First-principles data

- Pt₅S₃Se₅Te₂ (#156): r2SCAN+D3(BJ) density of states within about 0.4 eV of the Fermi energy 0.234 states/eV per atom
- HfIrCuAl (#44): r2SCAN meta-GGA density of states within about 0.4 eV of the Fermi energy 0.534 states/eV per atom
- RhCo₂Al₃ (#123): DFT-LDA density of states within about 0.4 eV of the Fermi energy 0.437 states/eV per atom, max. atomic spin moment ms 0.000 μ_B
- ordered ScTe₀.₅Se₁.₅ (#8): BEEF-vdW density of states within about 0.4 eV of the Fermi energy 0.310 states/eV per atom, energy of mixing ΔE_mix (reference states: ScTe₂ and ScSe₂, both in space group Immm) -17.63 meV per atom
- Ti₂V₄CN₅ (#156): HSE06 hybrid DFT density of states within about 0.4 eV of the Fermi energy 0.157 states/eV per atom, spin polarization near the Fermi level -25.39 %, max. atomic spin moment ms 0.755 μ_B
- K₃Co₂BiO₆ (#12): DFT (PBEsol) (remark: not the ground state) density of states within about 0.4 eV of the Fermi energy 0.674 states/eV per atom, spin polarization near the Fermi level -60.79 %, largest normal-mode wavenumber at the simulation cell's Brillouin-zone center 472.4 cm-1, max. atomic spin moment ms 2.606 μ_B
- PtRhB₂ (#22): AM05 density of states within about 0.4 eV of the Fermi energy 0.480 states/eV per atom
- ordered NiSn₁.₂₅Ge₀.₇₅ (#215): optB86b-vdW (remark: doubtful) density of states within about 0.4 eV of the Fermi energy 0.404 states/eV per atom
- Ba₂Sc₂AsP (#74): HISS density of states within about 0.4 eV of the Fermi energy 0.471 states/eV per atom, energy of mixing ΔE_mix (reference states: BaScAs and BaScP, both in space group P4/nmm) 2.499 meV per atom
- MnCoNi₂Te₈ (#12): rVV10 (remark: not the ground state) density of states within about 0.4 eV of the Fermi energy 0.603 states/eV per atom, spin polarization near the Fermi level -9.61 %, arithmetic mean of the Voigt and Reuss shear moduli 17.08 GPa, aggregate Young's modulus Y (VRH) 45.38 GPa, largest normal-mode wavenumber at the simulation cell's Brillouin-zone center 221.0 cm-1, max. atomic spin moment ms 2.843 μ_B
- Al₅InAs₆ (#162), -3% [11̄00] uniaxial strain: SCAN density of states within about 0.4 eV of the Fermi energy 0.264 states/eV per atom
- W2Mo2GeSi7 (P4mm): r2SCAN meta-GGA density of states within about 0.4 eV of the Fermi energy 0.098 states/eV per atom
- δ-YH2 (Fm-3m): WC density of states within about 0.4 eV of the Fermi energy 0.227 states/eV per atom
- Ni₄In₇Sn (#215): SCAN (remark: doubtful) density of states within about 0.4 eV of the Fermi energy 0.437 states/eV per atom, energy of mixing ΔE_mix (reference states: NiSn₂ and NiIn₂, both in space group Fm3̄m) -6.514 meV per atom
- Ca₃Mg (#194): DFT-LDA density of states within about 0.4 eV of the Fermi energy 1.154 states/eV per atom, ΔE_mix vs. P63/mmc Mg and P63/mmc Ca -28.84 meV per atom
- Sc₆NiRu₂Ir₃ (#12): HISS density of states within about 0.4 eV of the Fermi energy 0.258 states/eV per atom
- MgMo₂O₄ (#227), at a pressure of 3 GPa: r2SCAN meta-GGA density of states within about 0.4 eV of the Fermi energy 0.462 states/eV per atom
- Nb6CN5 (P-3m1): DFT-LDA density of states within about 0.4 eV of the Fermi energy 0.456 states/eV per atom
- BaSr₂MgAg₂ (#107): HISS density of states within about 0.4 eV of the Fermi energy 0.726 states/eV per atom, energy of mixing ΔE_mix (reference states: Ba₃MgAg₂ and Sr₃MgAg₂, both in space group P4/mmm) 3.935 meV per atom
- Nb₄Si₃GeS₄ (#121): TM density of states within about 0.4 eV of the Fermi energy 0.463 states/eV per atom
- Zr₈AgAuIn₂ (#12): HISS density of states within about 0.4 eV of the Fermi energy 0.602 states/eV per atom, energy of mixing ΔE_mix (reference states: Zr₄AgIn and Zr₄AuIn, both in space group Cmmm) 0.709 meV per atom
- Nb₁₁Os (#71), at a pressure of 6 GPa: optPBE-vdW density of states within about 0.4 eV of the Fermi energy 1.097 states/eV per atom
- Sc₂PbGe (#6): r2SCAN meta-GGA density of states within about 0.4 eV of the Fermi energy 0.533 states/eV per atom, largest normal-mode wavenumber at the simulation cell's Brillouin-zone center 239.3 cm-1, energy of mixing ΔE_mix (reference states: ScPb and ScGe, both in space group Cmcm) 79.78 meV per atom
- BaGa₂Po₄ (#97): DFT (PBEsol) density of states within about 0.4 eV of the Fermi energy 0.101 states/eV per atom, largest normal-mode wavenumber at the simulation cell's Brillouin-zone center 195.7 cm-1
- Ta₆Mn₄CoPd (#139): WC density of states within about 0.4 eV of the Fermi energy 0.755 states/eV per atom, spin polarization near the Fermi level 3.49 %, max. atomic spin moment ms 1.260 μ_B
- LaRu2SiGeN (I4mm): DFT (PBEsol) density of states within about 0.4 eV of the Fermi energy 0.476 states/eV per atom, largest normal-mode wavenumber at the simulation cell's Brillouin-zone center 909.1 cm-1
- CaZn₅Te₆ (#162): HSE12 density of states within about 0.4 eV of the Fermi energy 0.279 states/eV per atom, largest normal-mode wavenumber at the simulation cell's Brillouin-zone center 228.4 cm-1
- PdTe₂Se₃ (#6): DFT-LDA density of states within about 0.4 eV of the Fermi energy 0.390 states/eV per atom
- ordered Sn₀.₇₅Ge₀.₂₅ (#115): SOGGA density of states within about 0.4 eV of the Fermi energy 0.102 states/eV per atom, ΔE_mix vs. Fd3̄m Ge and Fd3̄m Sn 35.98 meV per atom
- Y₃AgZn₂ (#123): r2SCAN meta-GGA density of states within about 0.4 eV of the Fermi energy 0.744 states/eV per atom
- Ba2In3Si (Amm2): r2SCAN meta-GGA density of states within about 0.4 eV of the Fermi energy 0.556 states/eV per atom, largest normal-mode wavenumber at the simulation cell's Brillouin-zone center 241.6 cm-1
- FeCo₂GaC (#123): mBEEF density of states within about 0.4 eV of the Fermi energy 0.532 states/eV per atom, spin polarization near the Fermi level -27.82 %, max. atomic spin moment ms 2.193 μ_B